Computed values

Compound  Space group  System  Method  Remark  Result  experimental value
AlB$_2$N$_3$  I-4m2, No. 119  -0.8% equibiaxial strain in (001)  MS2  doubtful  hole effective mass (harmonic mean over directions) 0.775 m₀  -
C$_4$Ta$_3$Ti  Pm-3m, No. 221  -  DFT (PBEsol)  -  mean atomic volume 11 Å^3/atom  -
BGaPSb  P3m1, No. 156  -  PET-OMAD-S (machine-learned potential)  without LO-TO splitting  ω$_{max}$(Γ) 662 cm^-1  -
LaRu$_2$Si$_2$  I4/mmm, No. 139  -  DFT (r2SCAN)  -  DOS within ~0.2 eV of E$_F$ 0.390 states/eV per atom; free-carrier plasma energy averaged over all directions 4.171 eV; ħω_p,ab 3.371 eV; Drude plasma energy ħω_p along the c axis 5.427 eV; bulk resistivity × MFP, directional mean 17.02 10⁻¹⁶ Ω m²; in-plane ρλ product 25.28 10⁻¹⁶ Ω m²  -
TiTaCN  P4/mmm  -  DFT (PBEsol)  without LO-TO splitting  ω$_{max}$(Γ) 625 cm^-1  -
zinc-blende InP  F-43m  -  PBE+D3  -  calculated band-gap energy 0.6 eV  band gap 1.34 eV (zincblende, 300 K, direct)
CrB-type CaSi  -  -  DFT (PBEsol)  -  longest Ca bond length in the first coordination shell 3.864 angstrom  -
NaCl-type SeSr  -  -  DFT (PBEsol)  -  longitudinal wave speed c$_L$ in a polycrystal 4.268 km s⁻¹; v$_t$ (polycrystal) 2.511 km s⁻¹; elastic Debye temperature θ$_D$ 267.1 K  -
cubic BaF$_2$  Fm-3m, No. 225  -  GW (G0W0@LDA)  -  calculated E$_g$^dir 10.18 eV  smallest direct gap 11.0 eV (fluorite, single crystal, Γ15-Γ1 interband transition, above exciton peak, reflection spectra)
alpha-NiS  P63/mmc  -  DFT (r2SCAN)  -  in-plane ρλ product 15.59 10⁻¹⁶ Ω m²; product of resistivity and electron mean free path along the c direction 7.328 10⁻¹⁶ Ω m²  -
ordered Hf$_{0.5}$Ti$_{0.5}$O$_2$  I4$_1$/amd, No. 141  -  hybrid DFT (HSE06)  -  calculated band-gap energy 5.3 eV  Hf0.5Ti0.5O2 (orthorhombic, Pbcn): optical gap 3.42 eV (film, as deposited, indirect allowed transition, XPS Hf:Ti 0.48:0.52, optical absorption)
ordered Al$_{0.25}$Sc$_{0.25}$In$_{0.5}$N  R3m, No. 160  -  PET-OMat-S+D3(BJ) (machine-learned potential)  -  mean atomic volume 11 Å^3/atom  -